First-principles data

Task: estimate the r2SCAN result for RhPdIn2 (space group Pm-3m).
Answer: density of states within about 0.4 eV of the Fermi level 0.477 states/eV per atom